monoclinic hafnium dioxide, Si$_{Hf}$-C$_{O}$ associate, charge -1, spin 1/2, on the O site with 4 Hf at a mean 2.20 Å, about C1 symmetry, nucleus: Si with 3 O at 1.66 to 1.74 Å and 1 C at 1.85 Å, part of the defect, 1.85 Å from the atom with the most spin / r2SCAN on HSE06 geometries (remark: this charge is never the stable one) / net spin on the atom (in its Voronoi cell) 0.000 electrons